Computed values

According to WC, Al₄NiLa₂Ge₂ (space group I4/mmm, tetragonal) has a density of states within about 0.4 eV of the Fermi level of 0.456 states/eV per atom.
At the BEEF-vdW level, AlGa₇N₅As₃ (space group Cm, monoclinic) shows a density of states within about 0.4 eV of the Fermi level of 0.090 states/eV per atom.
According to r²SCAN, a neutral native C interstitial in Nb₃Ti₂CN₄ (space group P6̄m2, hexagonal) (40-atom supercell) has a density of states within about 0.4 eV of the Fermi level of 0.392 states/eV per atom.
At the r²SCAN level, a neutral missing Sb atom (next to 4 Ag and 2 Sn) in Sn₄AgSb₅ (space group I4/mmm, tetragonal) (50-atom supercell) shows a density of states within about 0.4 eV of the Fermi level of 0.460 states/eV per atom.